{"compound": "NaLi2N3O6", "space_group": "Imm2", "method": "DFT-LDA", "remark": "doubtful: it includes the strain energy of another functional's geometry", "ΔH_mix relative to NaNO₂ (Imm2) and LiNO₂ (Imm2) [meV atom⁻¹]": 7.383}